First-principles data

At the DFT (r2SCAN) level, delta′-NbN [P63/mmc] shows a density of states N(E) averaged over approximately E_F ± 0.2 eV of 0.176 states/eV per atom, an average Fermi velocity of 4.536 10⁵ m/s and an E − E_rocksalt of -206.9 meV/atom.
At the DFT-PBEsol level, HfSi [Cmmm] shows a density of states N(E) averaged over approximately E_F ± 0.2 eV of 0.398 states/eV per atom and an average Fermi velocity of 5.358 10⁵ m/s.